Relaxed structures from a DFT study of Tc on Sn's site in SnO2 (P42/mnm)

They can include metastable forms and reference structures, such as a clean host or a free molecule. Learned potentials proposed many of the starting structures, and made any amorphous part.

A periodic cell (O80Sn39Tc, charge +2, net moment 1 μB), relaxed in HSE06:
120
Lattice="9.5091 -4.7546 -6.3757 -4.7546 -9.5091 6.3757 -9.5091 4.7546 -6.3757" pbc="T T T"
O 0.879 -0.876 -11.287
O 1.437 -3.264 -9.582
O -1.436 -1.447 -9.587
Sn 0 0 -9.551
O -3.262 1.43 -9.585
O -3.848 -5.71 -7.955
O -0.924 -3.841 -7.969
O 3.84 -3.831 -7.981
Sn -2.368 -2.381 -7.962
Sn 2.38 -2.375 -7.972
O -3.811 -0.928 -7.976
O 0.921 -0.92 -7.978
O -5.649 0.913 -7.973
O -3.423 -8.172 -6.376
O -1.496 -6.241 -6.376
O 3.3 -6.21 -6.376
Sn 0.005 -4.756 -6.376
Sn -4.761 -4.744 -6.376
Sn 4.74 -4.749 -6.376
O -3.294 -3.306 -6.376
O 1.459 -3.298 -6.376
O 6.204 -3.295 -6.376
O -6.203 -1.461 -6.376
O -1.444 -1.459 -6.376
Sn -4.734 -0.019 -6.376
Sn 0 0 -6.376
O -8.043 1.453 -6.376
O -3.293 1.452 -6.376
O -5.634 -8.632 -4.911
O -0.958 -8.593 -4.801
O 3.844 -8.584 -4.781
Sn -7.166 -7.102 -4.794
Sn -2.367 -7.114 -4.758
Sn 2.377 -7.131 -4.781
Sn 7.121 -7.149 -4.758
O -3.848 -5.71 -4.797
O 0.91 -5.679 -4.781
O 5.713 -5.669 -4.801
O -5.678 -3.842 -4.778
O -0.924 -3.841 -4.783
O 3.84 -3.831 -4.771
Sn -7.132 -2.377 -4.781
Sn -2.368 -2.381 -4.789
Sn 2.38 -2.375 -4.78
O -8.586 -0.912 -4.778
O -3.811 -0.927 -4.775
O 0.921 -0.92 -4.773
O -5.649 0.912 -4.779
Sn -7.098 2.348 -4.794
O -1.492 -10.939 -3.209
Sn -0.016 -9.494 -3.192
Sn 4.75 -9.516 -3.184
O -3.319 -8.061 -3.211
O 6.219 -8.063 -3.174
O 1.447 -8.049 -3.191
O -6.192 -6.244 -3.207
O -1.465 -6.2 -3.175
O 3.307 -6.214 -3.191
Sn -4.759 -4.762 -3.192
Sn 4.771 -4.769 -3.192
Sn -9.526 -4.739 -3.184
Sn 0.004 -4.747 -3.184
O -8.062 -3.294 -3.185
O -3.29 -3.308 -3.201
O 1.437 -3.264 -3.169
O -6.202 -1.46 -3.185
O -10.974 -1.446 -3.201
O -1.436 -1.447 -3.165
Sn -9.505 0.008 -3.192
Sn -4.738 -0.015 -3.184
Sn 0 0 -3.2
O -3.262 1.431 -3.167
Sn 2.343 -11.856 -1.582
O 0.894 -10.421 -1.597
O -5.676 -8.589 -1.603
O -0.944 -8.581 -1.601
O 3.831 -8.596 -1.598
Sn -7.135 -7.133 -1.596
Sn -2.387 -7.127 -1.587
Sn 2.377 -7.131 -1.595
O -8.595 -5.677 -1.605
O -3.831 -5.667 -1.593
O 0.923 -5.667 -1.598
O -10.467 -3.839 -1.575
O -5.665 -3.83 -1.595
O -0.907 -3.798 -1.579
Sn -11.876 -2.36 -1.617
Sn -7.132 -2.377 -1.595
Sn -2.388 -2.394 -1.617
Sn 2.411 -2.407 -1.582
O -8.599 -0.924 -1.595
O -3.796 -0.915 -1.575
O 0.88 -0.876 -1.465
O -1.462 -10.96 0
O 3.288 -10.961 0
Sn -0.02 -9.489 0
O -3.311 -8.049 0
O 1.448 -8.047 0
O -10.959 -6.213 0
O -6.214 -6.21 0
O -1.461 -6.202 0
Sn -9.495 -4.759 0
Sn -4.76 -4.752 0
Sn 0.006 -4.764 0
O -8.055 -3.299 0
O -3.259 -3.267 0
O -1.332 -1.336 0
Tc 0 0 0
O 0.894 -10.421 1.597
O -5.676 -8.589 1.603
O -0.944 -8.581 1.601
Sn -7.135 -7.133 1.596
Sn -2.387 -7.127 1.586
O -8.595 -5.677 1.605
O -3.831 -5.667 1.593
O -0.907 -3.798 1.579
O -1.493 -10.939 3.209
O -3.319 -8.061 3.211
O -6.192 -6.244 3.206
O -5.634 -8.632 4.911

A periodic cell (O80Sn39Tc, charge +1, net moment 2 μB), relaxed in HSE06:
120
Lattice="9.5091 -4.7546 -6.3757 -4.7546 -9.5091 6.3757 -9.5091 4.7546 -6.3757" pbc="T T T"
O 0.883 -0.882 -11.276
O 1.434 -3.27 -9.583
O -1.44 -1.451 -9.573
O -3.28 1.445 -9.569
O -3.84 -5.698 -7.958
O -0.928 -3.839 -7.969
O 3.833 -3.83 -7.98
Sn -2.374 -2.377 -7.966
Sn 2.37 -2.373 -7.976
O -3.823 -0.922 -7.972
O 0.915 -0.915 -7.984
O -5.667 0.923 -7.971
O -3.379 -8.13 -6.376
O -1.485 -6.237 -6.376
O 3.299 -6.209 -6.377
Sn -0.004 -4.76 -6.377
Sn -4.758 -4.747 -6.375
Sn 4.745 -4.748 -6.377
O -3.297 -3.301 -6.376
O 1.452 -3.3 -6.381
O 6.202 -3.292 -6.376
O -6.208 -1.456 -6.375
O -1.45 -1.457 -6.375
Sn -4.747 -0.004 -6.376
Sn 0 0 -6.376
O -8.045 1.447 -6.376
O -3.293 1.455 -6.37
O -5.658 -8.606 -4.843
O -0.947 -8.594 -4.796
O 3.841 -8.586 -4.779
Sn -7.138 -7.126 -4.785
Sn -2.387 -7.131 -4.774
Sn 2.379 -7.132 -4.781
Sn 7.133 -7.124 -4.773
O -3.842 -5.69 -4.788
O 0.913 -5.68 -4.785
O 5.693 -5.667 -4.791
O -5.674 -3.833 -4.778
O -0.927 -3.84 -4.784
O 3.834 -3.832 -4.777
Sn -7.132 -2.377 -4.781
Sn -2.374 -2.378 -4.785
Sn 2.377 -2.38 -4.785
O -8.59 -0.918 -4.778
O -3.823 -0.923 -4.779
O 0.924 -0.925 -4.782
O -5.66 0.919 -4.776
Sn -7.115 2.361 -4.796
O -1.489 -10.943 -3.207
Sn -4.77 -9.493 -3.189
Sn -0.012 -9.499 -3.192
Sn 4.76 -9.512 -3.184
O -3.308 -8.064 -3.198
O 1.451 -8.051 -3.191
O 6.219 -8.053 -3.185
O -6.198 -6.225 -3.193
O -1.464 -6.21 -3.186
O 3.302 -6.21 -3.19
Sn -9.515 -4.752 -3.188
Sn -4.754 -4.753 -3.187
Sn -0.001 -4.755 -3.188
Sn 4.76 -4.757 -3.188
O -8.057 -3.298 -3.186
O -3.291 -3.298 -3.189
O 1.443 -3.284 -3.182
O -10.974 -1.455 -3.191
O -6.206 -1.457 -3.185
O -1.447 -1.445 -3.178
Sn -9.515 0.004 -3.192
Sn -4.743 -0.009 -3.184
Sn 0.015 -0.015 -3.186
O -3.266 1.435 -3.168
Sn 2.36 -11.869 -1.58
O 0.905 -10.428 -1.6
O -5.679 -8.584 -1.594
O -0.932 -8.585 -1.597
O 3.835 -8.59 -1.598
Sn -7.132 -7.128 -1.59
Sn -2.38 -7.13 -1.591
Sn 2.377 -7.132 -1.595
O -8.589 -5.676 -1.598
O -3.828 -5.669 -1.591
O 0.919 -5.676 -1.598
O -10.448 -3.841 -1.585
O -5.668 -3.829 -1.591
O -0.913 -3.818 -1.588
Sn -11.888 -2.385 -1.603
Sn -7.134 -2.377 -1.594
Sn -2.368 -2.377 -1.602
Sn 2.383 -2.383 -1.59
O -8.596 -0.922 -1.597
O -3.808 -0.914 -1.58
O 0.904 -0.903 -1.533
O -1.462 -10.964 -0.006
O 3.29 -10.956 0
Sn -0.008 -9.504 0
O -3.304 -8.052 0
O 1.454 -8.053 0
O -10.957 -6.216 0
O -6.207 -6.208 0.006
O -1.458 -6.207 0
Sn -9.5 -4.76 0.001
Sn 0.003 -4.762 -0.001
Sn -4.751 -4.748 0.002
O -8.054 -3.3 0.001
O -3.27 -3.272 0.001
O -1.376 -1.378 0
Tc 0 0 0
O 0.912 -10.431 1.595
O -5.67 -8.593 1.609
O -0.932 -8.587 1.597
Sn -7.125 -7.135 1.6
Sn -2.381 -7.131 1.59
O -8.588 -5.679 1.604
O -3.827 -5.669 1.594
O -0.915 -3.81 1.582
O -1.475 -10.953 3.194
O -3.315 -8.057 3.198
O -6.189 -6.238 3.207
O -5.638 -8.627 4.9

A periodic cell (O80Sn39Tc, net moment 3 μB), relaxed in HSE06:
120
Lattice="9.5091 -4.7546 -6.3757 -4.7546 -9.5091 6.3757 -9.5091 4.7546 -6.3757" pbc="T T T"
O 0.904 -0.905 -11.195
O 1.443 -3.29 -9.568
O -1.453 -1.451 -9.563
Sn 0 0 -9.572
O -3.287 1.449 -9.567
O -3.833 -5.678 -7.968
O -0.927 -3.835 -7.969
O 3.829 -3.831 -7.972
Sn -2.38 -2.375 -7.97
Sn 2.372 -2.377 -7.971
O -3.835 -0.918 -7.968
O 0.919 -0.921 -7.973
O -5.678 0.929 -7.973
O -3.325 -8.079 -6.376
O -1.464 -6.223 -6.376
O 3.299 -6.209 -6.376
Sn -4.755 -4.753 -6.376
Sn -0.007 -4.759 -6.376
Sn 4.752 -4.751 -6.376
O -3.301 -3.297 -6.376
O 1.45 -3.3 -6.376
O 6.204 -3.293 -6.376
O -6.213 -1.452 -6.376
O -1.457 -1.455 -6.376
Sn -4.76 0.008 -6.376
Sn 0 0 -6.376
O -8.05 1.448 -6.376
O -3.296 1.458 -6.376
O -5.659 -8.604 -4.819
O -0.924 -8.593 -4.783
O 3.835 -8.587 -4.782
Sn -7.122 -7.14 -4.787
Sn -2.388 -7.145 -4.786
Sn 2.377 -7.132 -4.782
Sn 7.143 -7.118 -4.786
O -3.833 -5.678 -4.783
O 0.919 -5.676 -4.782
O 5.678 -5.67 -4.783
O -5.673 -3.83 -4.78
O -0.927 -3.835 -4.783
O 3.829 -3.831 -4.78
Sn -7.132 -2.377 -4.782
Sn -2.38 -2.375 -4.782
Sn 2.372 -2.377 -4.781
O -8.591 -0.924 -4.78
O -3.835 -0.918 -4.783
O 0.919 -0.921 -4.778
O -5.678 0.929 -4.779
Sn -7.142 2.386 -4.787
O -1.468 -10.958 -3.192
Sn 0 -9.512 -3.187
Sn 4.76 -9.507 -3.188
O -3.302 -8.057 -3.187
O 1.456 -8.055 -3.189
O 6.214 -8.048 -3.192
O -6.198 -6.219 -3.193
O -1.459 -6.215 -3.193
O 3.298 -6.208 -3.189
Sn -9.509 -4.757 -3.189
Sn -4.749 -4.752 -3.188
Sn -0.006 -4.756 -3.188
Sn 4.754 -4.752 -3.187
O -8.053 -3.3 -3.187
O -3.295 -3.293 -3.183
O 1.444 -3.29 -3.183
O -10.969 -1.461 -3.183
O -6.211 -1.454 -3.187
O -1.453 -1.451 -3.189
Sn -9.515 -0.002 -3.188
Sn -4.755 0.003 -3.189
Sn 0 0 -3.179
O -3.287 1.449 -3.184
Sn 2.387 -11.894 -1.589
O 0.923 -10.438 -1.597
O -5.674 -8.588 -1.597
O -0.92 -8.59 -1.593
O 3.836 -8.584 -1.596
Sn -7.127 -7.131 -1.595
Sn -2.375 -7.133 -1.594
Sn 2.377 -7.132 -1.594
O -8.584 -5.677 -1.596
O -3.828 -5.673 -1.593
O 0.918 -5.679 -1.596
O -10.433 -3.838 -1.592
O -5.674 -3.833 -1.594
O -0.922 -3.831 -1.592
Sn -11.898 -2.391 -1.59
Sn -7.132 -2.377 -1.594
Sn -2.366 -2.363 -1.59
Sn 2.367 -2.369 -1.589
O -8.59 -0.921 -1.594
O -3.831 -0.916 -1.592
O 0.904 -0.905 -1.556
O -1.459 -10.966 0
O 3.295 -10.957 0
Sn 0.005 -9.517 0
O -3.298 -8.054 0
O 1.458 -8.057 0
O -10.958 -6.215 0
O -6.205 -6.209 0
O -1.454 -6.211 0
Sn -9.507 -4.758 0
Sn 0 -4.755 0
Sn -4.748 -4.75 0
O -8.053 -3.299 0
O -3.29 -3.286 0
O -1.43 -1.429 0
Tc 0 0 0
O 0.923 -10.438 1.597
O -5.674 -8.588 1.597
O -0.92 -8.59 1.592
Sn -7.127 -7.131 1.595
Sn -2.375 -7.133 1.594
O -8.584 -5.678 1.596
O -3.828 -5.673 1.593
O -0.922 -3.831 1.592
O -1.468 -10.958 3.191
O -3.302 -8.057 3.187
O -6.199 -6.219 3.193
O -5.659 -8.604 4.819

A periodic cell (O80Sn39Tc, charge +2, net moment 1 μB), relaxed in DD-r2SCAN (24.3% exact exchange):
120
Lattice="9.4416 -4.7208 -6.343 -4.7208 -9.4416 6.343 -9.4416 4.7208 -6.343" pbc="T T T"
O 0.877 -0.874 -11.222
O 1.425 -3.243 -9.533
O -1.425 -1.436 -9.538
Sn 0 0 -9.501
O -3.241 1.417 -9.535
O -3.819 -5.673 -7.913
O -0.919 -3.813 -7.928
O 3.811 -3.802 -7.94
Sn -2.351 -2.365 -7.921
Sn 2.364 -2.359 -7.93
O -3.783 -0.923 -7.935
O 0.917 -0.915 -7.937
O -5.611 0.909 -7.932
O -3.397 -8.114 -6.343
O -1.481 -6.194 -6.343
O 3.279 -6.164 -6.343
Sn -4.727 -4.711 -6.343
Sn 0.004 -4.723 -6.343
Sn 4.707 -4.715 -6.343
O -3.272 -3.286 -6.343
O 1.447 -3.278 -6.343
O 6.161 -3.277 -6.343
O -6.156 -1.45 -6.343
O -1.432 -1.447 -6.343
Sn -4.701 -0.019 -6.343
Sn 0 0 -6.343
O -7.99 1.443 -6.343
O -3.271 1.439 -6.343
O -5.598 -8.567 -4.879
O -0.953 -8.531 -4.777
O 3.815 -8.522 -4.756
Sn -7.113 -7.054 -4.769
Sn 2.361 -7.081 -4.756
O -3.819 -5.673 -4.772
O 0.906 -5.641 -4.756
O 5.674 -5.632 -4.777
O -5.641 -3.814 -4.753
O -0.919 -3.813 -4.758
Sn -7.081 -2.361 -4.756
Sn -2.351 -2.365 -4.765
Sn 2.364 -2.359 -4.755
O -8.521 -0.907 -4.753
O -3.783 -0.923 -4.751
O -5.611 0.908 -4.754
Sn -7.049 2.333 -4.769
Sn -2.347 -7.062 -4.732
Sn 7.068 -7.101 -4.732
O 3.811 -3.802 -4.746
O 0.917 -0.915 -4.749
O -1.48 -10.859 -3.192
Sn 4.716 -9.45 -3.167
Sn -0.016 -9.427 -3.175
O -3.296 -8.006 -3.194
O 1.435 -7.994 -3.175
O 6.172 -8.01 -3.156
O -6.146 -6.199 -3.19
O -1.451 -6.153 -3.157
O 3.287 -6.169 -3.175
Sn -9.457 -4.707 -3.167
Sn -4.726 -4.729 -3.176
Sn 0.005 -4.713 -3.167
Sn 4.737 -4.735 -3.175
O -8.007 -3.273 -3.168
O -3.269 -3.289 -3.186
O 1.425 -3.243 -3.153
O -10.893 -1.432 -3.186
O -6.155 -1.448 -3.168
Sn -9.436 0.008 -3.176
Sn -4.705 -0.015 -3.167
Sn 0 0 -3.185
O -3.241 1.417 -3.151
O -1.425 -1.436 -3.148
Sn 2.329 -11.775 -1.574
O 0.891 -10.35 -1.589
O -5.637 -8.527 -1.594
O -0.938 -8.519 -1.592
O 3.801 -8.535 -1.59
Sn -7.084 -7.083 -1.587
Sn -2.37 -7.077 -1.578
Sn 2.361 -7.081 -1.587
O -8.532 -5.64 -1.597
O -3.802 -5.629 -1.585
O 0.92 -5.628 -1.59
O -10.395 -3.81 -1.566
O -5.627 -3.801 -1.587
O -0.902 -3.769 -1.57
Sn -7.081 -2.361 -1.586
Sn -2.374 -2.38 -1.61
Sn 2.392 -2.387 -1.574
Sn -11.788 -2.341 -1.61
O -8.535 -0.92 -1.587
O -3.767 -0.911 -1.566
O 0.877 -0.875 -1.464
O -1.449 -10.881 0
O 3.269 -10.885 0
Sn -0.019 -9.423 0
O -3.289 -7.995 0
O 1.436 -7.992 0
O -10.882 -6.165 0
O -6.168 -6.164 0
O -1.449 -6.156 0
Sn -9.427 -4.727 0
Sn -4.725 -4.719 0
Sn 0.007 -4.731 0
O -8 -3.278 0
O -3.239 -3.248 0
O -1.324 -1.328 0
Tc 0 0 0
O 0.891 -10.351 1.589
O -5.637 -8.527 1.594
O -0.938 -8.519 1.592
Sn -7.084 -7.083 1.588
Sn -2.37 -7.077 1.578
O -8.532 -5.64 1.597
O -3.802 -5.629 1.585
O -0.902 -3.769 1.571
O -1.48 -10.859 3.192
O -3.296 -8.006 3.195
O -6.146 -6.199 3.19
O -5.598 -8.568 4.879

A periodic cell (O80Sn39Tc, charge +1, net moment 2 μB), relaxed in DD-r2SCAN (24.3% exact exchange):
120
Lattice="9.4416 -4.7208 -6.343 -4.7208 -9.4416 6.343 -9.4416 4.7208 -6.343" pbc="T T T"
O 0.88 -0.879 -11.212
O 1.422 -3.249 -9.533
O -1.428 -1.441 -9.524
O -3.259 1.432 -9.52
O -3.811 -5.66 -7.916
O -0.922 -3.81 -7.928
O 3.805 -3.801 -7.939
Sn -2.356 -2.361 -7.925
Sn 2.355 -2.357 -7.935
O -3.794 -0.918 -7.931
O 0.911 -0.911 -7.943
O -5.628 0.918 -7.929
O -3.351 -8.069 -6.343
O -1.47 -6.189 -6.343
O 3.278 -6.164 -6.344
Sn -4.725 -4.714 -6.342
Sn -0.004 -4.727 -6.345
Sn 4.712 -4.715 -6.344
O -3.275 -3.28 -6.343
O 1.441 -3.279 -6.348
O 6.158 -3.273 -6.343
O -6.162 -1.444 -6.343
O -1.438 -1.445 -6.342
Sn -4.713 -0.005 -6.343
Sn 0 0 -6.343
O -7.991 1.437 -6.343
O -3.272 1.443 -6.337
O -5.622 -8.542 -4.811
O -0.942 -8.531 -4.771
O 3.811 -8.524 -4.754
Sn -7.087 -7.076 -4.76
Sn 2.362 -7.081 -4.757
O -3.813 -5.652 -4.763
O 0.91 -5.641 -4.76
O 5.654 -5.63 -4.765
O -5.637 -3.805 -4.753
O -0.921 -3.81 -4.759
O 3.805 -3.804 -4.753
Sn -7.081 -2.36 -4.756
Sn -2.357 -2.362 -4.76
Sn 2.361 -2.364 -4.761
O -8.526 -0.913 -4.754
O -3.794 -0.919 -4.754
O 0.92 -0.92 -4.758
O -5.621 0.915 -4.751
Sn -7.065 2.345 -4.771
Sn -2.368 -7.079 -4.749
Sn 7.08 -7.076 -4.748
O -1.476 -10.864 -3.191
Sn -4.735 -9.427 -3.17
Sn -0.011 -9.432 -3.175
Sn 4.726 -9.446 -3.167
O -3.285 -8.008 -3.181
O 1.438 -7.996 -3.174
O 6.172 -8 -3.167
O -6.153 -6.179 -3.176
O -1.451 -6.164 -3.169
O 3.281 -6.165 -3.173
Sn -9.447 -4.718 -3.171
Sn -4.721 -4.72 -3.171
Sn 0 -4.721 -3.172
Sn 4.726 -4.723 -3.171
O -8.001 -3.277 -3.17
O -3.27 -3.278 -3.173
O 1.432 -3.263 -3.166
O -10.893 -1.442 -3.175
O -6.159 -1.445 -3.168
O -1.436 -1.434 -3.161
Sn -9.446 0.004 -3.175
Sn -4.709 -0.01 -3.167
Sn 0.015 -0.015 -3.172
O -3.245 1.422 -3.152
Sn 2.344 -11.786 -1.572
O 0.901 -10.357 -1.592
O -5.641 -8.521 -1.585
O -0.926 -8.523 -1.588
O 3.805 -8.529 -1.589
Sn -7.082 -7.078 -1.582
Sn -2.364 -7.08 -1.582
Sn 2.361 -7.082 -1.587
O -8.526 -5.638 -1.59
O -3.799 -5.631 -1.583
O 0.916 -5.637 -1.589
O -10.374 -3.812 -1.577
O -5.63 -3.8 -1.582
O -0.908 -3.79 -1.58
Sn -11.801 -2.366 -1.595
Sn -7.083 -2.36 -1.586
Sn -2.353 -2.363 -1.594
Sn 2.366 -2.366 -1.583
O -8.532 -0.917 -1.589
O -3.779 -0.91 -1.571
O 0.901 -0.9 -1.532
O -1.449 -10.884 -0.005
O 3.27 -10.879 0.001
Sn -0.008 -9.437 0
O -3.283 -7.997 0
O 1.441 -7.998 0
O -10.879 -6.169 0
O -6.162 -6.163 0.006
O -1.445 -6.162 0.001
Sn -9.432 -4.727 0.001
Sn -4.717 -4.715 0.002
Sn 0.004 -4.728 -0.001
O -7.999 -3.278 0.001
O -3.251 -3.253 0.001
O -1.37 -1.373 0
Tc 0 0 0
O 0.908 -10.359 1.587
O -5.631 -8.53 1.6
O -0.927 -8.524 1.589
Sn -7.075 -7.085 1.592
Sn -2.364 -7.081 1.582
O -8.525 -5.641 1.596
O -3.799 -5.632 1.586
O -0.91 -3.782 1.574
O -1.462 -10.874 3.177
O -3.293 -8.001 3.182
O -6.143 -6.193 3.191
O -5.6 -8.563 4.87

A periodic cell (O80Sn39Tc, net moment 3 μB), relaxed in DD-r2SCAN (24.3% exact exchange):
120
Lattice="9.4416 -4.7208 -6.343 -4.7208 -9.4416 6.343 -9.4416 4.7208 -6.343" pbc="T T T"
O 0.902 -0.903 -11.131
O 1.433 -3.269 -9.519
O -1.442 -1.44 -9.514
Sn 0 0 -9.521
O -3.267 1.437 -9.518
O -3.804 -5.639 -7.927
O -0.922 -3.806 -7.928
O 3.8 -3.802 -7.931
Sn -2.363 -2.359 -7.929
Sn 2.356 -2.361 -7.929
O -3.806 -0.914 -7.927
O 0.915 -0.917 -7.931
O -5.64 0.924 -7.931
O -3.298 -8.019 -6.343
O -1.451 -6.175 -6.343
O 3.277 -6.164 -6.343
Sn -4.721 -4.72 -6.343
Sn -0.006 -4.725 -6.343
Sn 4.719 -4.718 -6.343
O -3.279 -3.276 -6.343
O 1.438 -3.278 -6.343
O 6.159 -3.273 -6.343
O -6.167 -1.44 -6.343
O -1.444 -1.443 -6.343
Sn -4.725 0.007 -6.343
Sn 0 0 -6.343
O -7.995 1.437 -6.343
O -3.275 1.445 -6.343
O -5.623 -8.539 -4.788
O -0.919 -8.529 -4.758
O 3.805 -8.525 -4.757
Sn -7.072 -7.088 -4.762
Sn -2.37 -7.093 -4.76
Sn 2.36 -7.081 -4.757
Sn 7.09 -7.069 -4.76
O -3.804 -5.639 -4.758
O 0.915 -5.637 -4.757
O 5.639 -5.633 -4.758
O -5.635 -3.801 -4.756
O -0.922 -3.806 -4.758
O 3.8 -3.802 -4.755
Sn -7.081 -2.36 -4.757
Sn -2.363 -2.359 -4.757
Sn 2.356 -2.361 -4.756
O -8.528 -0.919 -4.755
O -3.806 -0.914 -4.758
O 0.915 -0.917 -4.754
O -5.64 0.923 -4.754
Sn -7.09 2.368 -4.762
O -1.454 -10.879 -3.175
Sn 0 -9.444 -3.171
Sn 4.726 -9.44 -3.171
O -3.279 -8.001 -3.171
O 1.444 -7.999 -3.172
O 6.167 -7.993 -3.175
O -6.154 -6.172 -3.176
O -1.447 -6.169 -3.175
O 3.277 -6.163 -3.172
Sn -9.442 -4.723 -3.172
Sn -4.716 -4.719 -3.171
Sn -0.005 -4.722 -3.171
Sn 4.721 -4.718 -3.171
O -7.998 -3.279 -3.171
O -3.274 -3.273 -3.167
O 1.433 -3.269 -3.167
O -10.888 -1.448 -3.167
O -6.165 -1.442 -3.171
O -1.442 -1.44 -3.172
Sn -9.447 -0.001 -3.171
Sn -4.721 0.002 -3.172
Sn 0 0 -3.164
O -3.267 1.438 -3.168
Sn 2.369 -11.809 -1.581
O 0.919 -10.365 -1.588
O -5.636 -8.525 -1.588
O -0.915 -8.527 -1.584
O 3.807 -8.522 -1.587
Sn -7.077 -7.081 -1.586
Sn -2.358 -7.083 -1.586
Sn 2.36 -7.081 -1.586
O -8.521 -5.639 -1.587
O -3.799 -5.636 -1.585
O 0.914 -5.64 -1.587
O -10.36 -3.809 -1.584
O -5.636 -3.804 -1.585
O -0.917 -3.802 -1.584
Sn -11.811 -2.372 -1.582
Sn -7.081 -2.36 -1.586
Sn 2.351 -2.353 -1.581
Sn -2.351 -2.349 -1.582
O -8.526 -0.916 -1.585
O -3.802 -0.912 -1.584
O 0.902 -0.903 -1.555
O -1.446 -10.887 0
O 3.274 -10.879 0
Sn 0.004 -9.449 0
O -3.277 -7.999 0
O 1.446 -8.001 0
O -10.88 -6.168 0
O -6.159 -6.163 0
O -1.442 -6.165 0
Sn -9.44 -4.724 0
Sn -4.715 -4.717 0
Sn 0 -4.721 0
O -7.998 -3.278 0
O -3.27 -3.267 0
O -1.423 -1.422 0
Tc 0 0 0
O 0.919 -10.365 1.589
O -5.636 -8.525 1.589
O -0.915 -8.527 1.585
Sn -7.077 -7.081 1.587
Sn -2.358 -7.083 1.586
O -8.521 -5.639 1.588
O -3.799 -5.636 1.585
O -0.917 -3.802 1.585
O -1.454 -10.879 3.175
O -3.279 -8.001 3.171
O -6.154 -6.172 3.176
O -5.623 -8.539 4.788

A periodic cell (O80Sn39Tc, charge +2, net moment 1 μB), relaxed in r2SCAN:
120
Lattice="9.5192 -4.7596 -6.4013 -4.7596 -9.5192 6.4013 -9.5192 4.7596 -6.4013" pbc="T T T"
O 0.886 -0.883 -11.323
O 1.437 -3.268 -9.62
O -1.437 -1.449 -9.626
Sn 0 0 -9.587
O -3.266 1.429 -9.622
O -3.852 -5.717 -7.986
O -0.925 -3.844 -8.001
O 3.843 -3.834 -8.014
Sn -2.37 -2.384 -7.994
Sn 2.383 -2.378 -8.003
O -3.815 -0.93 -8.008
O 0.924 -0.922 -8.008
O -5.656 0.915 -8.005
O -3.412 -8.168 -6.401
O -1.491 -6.242 -6.401
O 3.305 -6.216 -6.401
Sn 0.006 -4.761 -6.401
Sn 4.745 -4.754 -6.401
Sn -4.766 -4.749 -6.401
O -3.298 -3.311 -6.401
O 1.461 -3.303 -6.401
O 6.211 -3.302 -6.401
O -6.208 -1.462 -6.401
O -1.445 -1.46 -6.401
Sn -4.74 -0.019 -6.401
Sn 0 0 -6.401
O -8.054 1.454 -6.401
O -3.298 1.452 -6.401
O -5.645 -8.637 -4.922
O -0.959 -8.603 -4.821
O 3.846 -8.594 -4.8
Sn 7.127 -7.158 -4.78
Sn -7.172 -7.111 -4.812
Sn -2.367 -7.121 -4.78
Sn 2.38 -7.14 -4.8
O -3.852 -5.717 -4.816
O 0.914 -5.685 -4.8
O 5.719 -5.676 -4.821
O -5.686 -3.845 -4.797
O -0.925 -3.844 -4.801
O 3.843 -3.834 -4.789
Sn -7.139 -2.38 -4.799
Sn -2.37 -2.384 -4.808
Sn 2.383 -2.378 -4.799
O -8.593 -0.915 -4.796
O -3.815 -0.93 -4.794
O 0.924 -0.922 -4.794
O -5.656 0.914 -4.797
Sn -7.107 2.351 -4.812
O -1.493 -10.949 -3.221
Sn -0.016 -9.505 -3.205
Sn 4.755 -9.527 -3.197
O -3.322 -8.07 -3.224
O 1.447 -8.059 -3.204
O 6.225 -8.073 -3.187
O -6.196 -6.251 -3.218
O -1.465 -6.206 -3.187
O 3.312 -6.22 -3.204
Sn -4.764 -4.767 -3.204
Sn 0.005 -4.752 -3.197
Sn 4.776 -4.775 -3.205
Sn -9.535 -4.745 -3.196
O -8.072 -3.299 -3.197
O -3.294 -3.314 -3.214
O 1.437 -3.268 -3.183
O -6.207 -1.461 -3.197
O -10.984 -1.446 -3.214
O -1.437 -1.449 -3.177
Sn -9.515 0.007 -3.204
Sn -4.743 -0.015 -3.196
Sn 0 0 -3.215
O -3.267 1.429 -3.18
Sn 2.347 -11.871 -1.589
O 0.897 -10.434 -1.604
O -5.683 -8.597 -1.607
O -0.945 -8.59 -1.607
O 3.833 -8.605 -1.605
Sn -7.143 -7.141 -1.602
Sn -2.389 -7.135 -1.593
Sn 2.38 -7.14 -1.602
O -8.602 -5.685 -1.612
O -3.834 -5.676 -1.6
O 0.927 -5.674 -1.604
O -10.478 -3.843 -1.58
O -5.673 -3.834 -1.602
O -0.908 -3.803 -1.585
Sn -11.886 -2.361 -1.621
Sn -7.139 -2.38 -1.601
Sn -2.392 -2.399 -1.621
Sn 2.412 -2.408 -1.589
O -8.605 -0.926 -1.601
O -3.8 -0.917 -1.58
O 0.886 -0.883 -1.479
O -1.461 -10.971 0
O 3.294 -10.973 0
Sn -0.019 -9.501 0
O -3.315 -8.059 0
O 1.449 -8.057 0
O -10.971 -6.217 0
O -6.22 -6.216 0
O -1.461 -6.208 0
Sn -9.504 -4.766 0
Sn -4.765 -4.759 0
Sn 0.007 -4.771 0
O -8.064 -3.303 0
O -3.269 -3.278 0
O -1.347 -1.352 0
Tc 0 0 0
O 0.896 -10.434 1.604
O -5.683 -8.597 1.607
O -0.945 -8.59 1.607
Sn -7.142 -7.141 1.602
Sn -2.389 -7.135 1.593
O -8.602 -5.685 1.612
O -3.834 -5.676 1.6
O -0.908 -3.803 1.585
O -1.493 -10.949 3.221
O -3.322 -8.07 3.225
O -6.196 -6.251 3.219
O -5.645 -8.637 4.922
